HISS run on Zr2AuGa (P4/mmm) finished: calculated band gap = 0.00 eV
r2SCAN0 run on Cs2I5Cl (R-3m) finished: volume = 46.2 Å³/atom
DFT (LDA) run on Ge2NiY (R-3m, no. 166) finished: energy of formation = -0.75 eV/atom
PET-MAD-S 1.6 (machine-learned potential) run on AlPdRhZn (P4mm, no. 99), under uniaxial strain of +1.5% in the [110] direction finished: volume = 13.7 Å³/atom
r2SCAN-L run on Nb2Si (P-62m) finished: energy of formation = -0.48 eV/atom
DFT-r2SCAN run on In3NiPd2 (P-3m1, no. 164) (remark: without LO-TO splitting) finished: top optical phonon = 165 cm-1
sX-LDA run on Li2PRb (R-3m, no. 166) finished: calculated smallest direct gap = 0.775 eV
DFT-HSE06 run on Sr2MnO2F2 (I4/mmm), on the lattice of Sr2CuO2F2 (remark: doubtful: the cells may be in different spin or electronic states, so their differences needn't come from the stated change) finished: lowest optical phonon at the zone centre (negative if imaginary) = 126.7 cm⁻¹